r2SCAN predicts that tetragonal Si₃C₂Ge(100) surface in I4̄m2 (6.6 Å film) (remark: doubtful: it includes the strain energy of another functional's geometry) has a surface energy of 1.38 J/m2.
r2SCAN predicts that rhombohedral GaAlPSb(112̄0) surface in R3m (8.3 Å film) has a computed direct band gap of 1.423 eV.
PBEsol gives the (110) surface of TaVRu2 in P4/mmm (8.3 Å film) an average DOS within approximately ±0.2 eV of the Fermi level of 1.098 states/eV per atom.
HSE06@PBE predicts that a neutral Si vacancy in GeSiS2Se2 in C2 (30-atom cell) has a computed largest gap near E_F of 1.599 eV and a computed HOMO-LUMO energy gap ΔE_HL of 1.599 eV.
PET-OMat-S (machine-learned potential) gives trigonal Cd₂HgS₂Se(112̄0) surface in P3m1 (6.4 Å film) a surface energy of 0.28 J/m2.
SCAN predicts that rhombohedral cesium sodium chloride CsNaCl₂(112̄0) surface in R3̄m (6.7 Å film) has an electron affinity (EA) of 1.06 eV.
PBE predicts that a neutral rubidium vacancy (VRb) in hexagonal perovskite RbNiCl₃ (30-atom cell, from the pure elements) has a formation energy E_f of 3.98 eV.
PBEsol predicts that a substitutional aluminum impurity at the silicon site (AlSi) (8-fold site) in orthorhombic calcium silicide Ca₅Si₃ in Fmmm (1 in 12) has a substitution energy of 0.94 eV.